{"formula": "LuAgOSe", "sg": "Pcca, orthorhombic", "xc": "r2SCAN+D4", "formation energy [eV per atom]": -2.12}
{"formula": "MnGa2", "sg": "Cmmm", "xc": "r2SCAN+rVV10", "formation energy [eV per atom]": -0.13}
{"formula": "FeBrCl₂", "sg": "C2/m, monoclinic", "xc": "r2SCAN+U+rVV10", "formation energy [eV per atom]": -0.92}
{"formula": "ZnBe₄O₅", "sg": "I4̄, tetragonal", "xc": "r2SCANh", "formation energy [eV per atom]": -2.67}
{"formula": "Na₂Sr₃V₂F₁₂", "sg": "C2/m, monoclinic", "xc": "r2SCAN+U", "formation energy [eV per atom]": -3.54}
{"formula": "SnS₂O₇", "sg": "P2₁, monoclinic", "xc": "DFT (PBE)", "formation energy [eV per atom]": -1.26}
{"formula": "Co(ClO₂)(ClO₄)Cl", "sg": "P1̄, triclinic", "xc": "r2SCAN+U", "formation energy [eV per atom]": -0.27}
{"formula": "NaLaSnS₄", "sg": "P4₁22, tetragonal", "xc": "r2SCAN meta-GGA", "formation energy [eV per atom]": -1.38}